First-principles data

The reaction O-H* + MoO2Cl2 → O-MoO2Cl* + HCl on aminated monoclinic HfO2(001), with 3.8 bridging NH2 and 3.8 bridging OH per nm² (1.06 nm² cell, gas at 10 Pa) was studied in transition-state theory on HSE06-D3(BJ)//r²SCAN+rVV10 (remark: r2SCAN+rVV10 missed its lab check on sticking probabilities; a lower path may exist; the products lie above the transition state; the saddle may be that of another motion; the slab has a lower form; with estimated vibrations), where its log10 of the rate constant from the adsorbed state in s⁻¹ at 250 °C equals 0.2. Within transition-state theory on rev-vdW-DF2//r²SCAN+rVV10, the reaction O-[C3H9Si]* + NiCp2 → O-Ni(C5H5)* + [C3H9Si]C5H5 (NiCp2 = bis(cyclopentadienyl)nickel) at a full inhibitor layer of (dimethylamino)trimethylsilane (bound by SiMe3(NMe2) + H* → SiC3H9* + C2H7N; 0.7 per nm²) on methylated amorphous SiO2 (a model of SiOCH), with 2.8 Si-CH3 and 1.4 OH per nm² (1.45 nm² cell, gas at 10 Pa) (remark: not checked against measurements; an unconfirmed saddle; its electronic state is in doubt; one patch of a glass that a learned potential made; the slab may have a lower form; with estimated vibrations) is found to have a log10 of the rate constant from the adsorbed state in s⁻¹ at 250 °C of -13.8. Within transition-state theory on rev-vdW-DF2//r²SCAN+rVV10, the reaction Al(iBu)3 → Al(iBu)2* + iBu* (Al(iBu)3 = triisobutylaluminium) at a full inhibitor layer of butanethiol (bound by BuSH → C4H9S* + ½ H2; 5.7 per nm²) on bare Ru(0001) (1.57 nm² cell, gas at 10 Pa) (remark: not checked against measurements; a surface atom is drawn up, over an unknown barrier; from a constrained structure, not a true saddle; the top may be a constrained point on the way into the layer; with estimated vibrations) is found to have a log10 of the rate constant from the adsorbed state in s⁻¹ at 250 °C of -56.8. Within transition-state theory on rev-vdW-DF2//r²SCAN+rVV10, the reaction Mn(iPr-amd)2 → Mn(iPr-amd)* + iPr-amd* (Mn(iPr-amd)2 = bis(N,N'-diisopropylacetamidinato)manganese) at a full inhibitor layer of aniline (bound by aniline → C6H6N* + ½ H2; 4.5 per nm²), less one molecule per cell, on TiN (100), bare (supercell area 1.78 nm², p_gas = 10 Pa) (remark: not checked against measurements; a surface atom is drawn up, over an unknown barrier; from a constrained structure, not a true saddle; the top may be a constrained point on the way into the layer; with estimated vibrations) is found to have a log10 of the rate constant from the adsorbed state in s⁻¹ at 250 °C of -36.2. The reaction HfCp(NMe2)3 → Hf(C5H5)(NMe2)2* + NMe2* (HfCp(NMe2)3 = (cyclopentadienyl)tris(dimethylamido)hafnium) at a full inhibitor layer of (dimethylamino)dimethyl(octyl)silane (bound by SiMe2(nOct)(NMe2) → SiC12H28N* + ½ H2; 1.3 per nm²) on bare Cu(111) surface (supercell area 1.48 nm², p_gas = 10 Pa) was studied in transition-state theory on optB88-vdW//r²SCAN+rVV10 (remark: not checked against measurements; an unconfirmed saddle; with estimated vibrations), where its log10 of the rate constant from the adsorbed state in s⁻¹ at 250 °C equals -13.4. The reaction MoCl5 → MoCl4* + Cl* at a full inhibitor layer of 1-octanethiol (bound by OctSH → C8H17S* + ½ H2; 6.1 per nm²) on bare W(110) surface (supercell area 1.48 nm², p_gas = 10 Pa) was studied in transition-state theory on rev-vdW-DF2//r²SCAN+rVV10 (remark: not checked against measurements; from a constrained structure, not a true saddle; the adsorbed precursor is ionized, so this holds only at about one per cell; the top may be a constrained point on the way into the layer; with estimated vibrations), where its log10 of the rate constant from the adsorbed state in s⁻¹ at 400 °C equals -28.1.